Calculated properties

At the PBEsol+D3 level, CdIn (space group Pm-3m) shows a DOS at the Fermi level of 0.469 states/eV per atom and a mean Fermi speed of 13.44 10⁵ m/s.
At the PBEsol level, NbVO4 (space group Cmmm) (remark: not the ground state) shows a volume of 10.7 A^3/atom.
At the PBEsol level, FePdB2 (space group Amm2) shows a theoretical energy gap of 0.00 eV.
According to PBE, Li2TaNbO6 (space group R-3) (+2.4% uniaxial strain along [0001], other dimensions held) has a theoretical energy gap of 2.86 eV.
According to PET-OMat-S (machine-learned potential), half-Heusler TiCoAs (space group F-43m) (at 5 GPa) has a frequency of the lowest Γ-point optical mode (negative values denote imaginary frequencies) of 258.6 cm^-1.
At the PBE level, Fe3CoPt4 (space group C2/m) shows a density of states within about 0.2 eV of the Fermi energy of 0.644 states/eV per atom, a spin polarisation near the Fermi level of -40.24 % and a largest local spin magnetic moment μ_spin of 3.022 μ_B.
According to PET-OMat-S (machine-learned potential), TiSi3Ge4 (space group P-43m) has a Hill-averaged shear modulus G_H of 24.30 GPa, a Young's modulus (Voigt–Reuss–Hill average) of 64.62 GPa, an elastic constant C11 of 87.91 GPa, an elastic constant C12 of 50.91 GPa, an elastic constant C44 of 29.17 GPa and a Hill-averaged Poisson ratio of 0.330.
Experimentally, B6P (R-3m) has a formation enthalpy of -129.7 kJ/mol (298 K, from white phosphorus; uncertainty up to 25 kcal/mol; assumed Debye temperature used, vapour equilibrium). At the r²SCAN level, B6P (space group R-3m) shows a formation enthalpy of -0.33 eV/atom.
At the revPBE level, TiVSi4 (space group F222) (-3.6% (100) biaxial strain) shows a theoretical energy gap of 0.00 eV.
According to PBE, Ca3Cu2NiSn3 (space group Imm2) has a formation enthalpy of -0.47 eV/atom.
According to SevenNet-0 (machine-learned potential), CrSe (space group Fm-3m) (at 3 GPa) has a Hill-averaged shear modulus G_H of 19.81 GPa, a Young's modulus (Voigt–Reuss–Hill average) of 52.49 GPa, an elastic constant C11 of 65.94 GPa, an elastic constant C12 of 42.02 GPa, an elastic constant C44 of 27.78 GPa and a Hill-averaged Poisson ratio of 0.325.
According to PBEsol+D3, Cu2NF (space group P-4m2) (-2.4% biaxial strain in (001), no Poisson relaxation) has a density of states within about 0.2 eV of the Fermi energy of 0.319 states/eV per atom and a mean Fermi speed of 3.556 10⁵ m/s.
When ZnS (P63mc) is measured, the band gap is 3.91 eV (2H, 2 K, gap at Gamma). According to GW (G₀W₀@PBE), 2H-ZnS has a theoretical energy gap of 3.22 eV.
According to HSE06@PBE, Li2AsPS6 (space group Cm) (+3% biaxial strain in the (100) plane) has a theoretical energy gap of 2.56 eV.
According to PBEsol, ScGdCuO4 (space group Cmcm) has a density of 6.737 g/cm3, a mean nearest-neighbor separation of 2.026 Å, a lattice parameter along the a axis of 5.362 Å, a cell parameter along the b axis of 11.37 Å, a unit-cell parameter c of 5.331 Å and a mean bond length between the Sc site and its 8 nearest neighbours of 2.374 Å.
According to PET-OMat-S (machine-learned potential), Al4P3As (space group Amm2) (-2.4% (001) biaxial strain) has a strain-induced change in total energy of 9.765 meV per atom and a ⟨σ_∥⟩ (tension positive) of -3.089 GPa.